With GGA-PBEsol, we obtain for iridium incorporated on the cobalt sublattice in TaCoGe (space group F-43m) (site fraction 1/8) a substitution energy of 0.2 eV.